Simulation summary

Formula	Symmetry	Case	Method	Remark	Isotropic ¹²⁵Te hyperfine coupling a [MHz]	Anisotropic ¹²⁵Te hyperfine constant b (A∥ = a + 2b) [MHz]
zinc-blende GaAs	F-43m	Te_As–V_Ga pair, charge 0, spin 1, about C3v symmetry, nucleus: Te with 3 Ga at 2.64 Å, part of the defect, 3.68 Å from the atom with the most spin	PBEsol on HSE06 geometries	the ground state is unsure; probably depends on the cell's size; rough, as it's sensitive to the k-mesh; the isotropic part lacks core polarization; in a test radical the isotropic part was over 25% off the all-electron value	19.7	5.28